- GaZn7La2 (P-4m2, no. 115), neutral missing Zn atom (VZn) (site 2 of 5), 30-atom cell: LDA D(E) averaged from about 0.4 eV below to about 0.4 eV above EF 0.569 states/eV per atom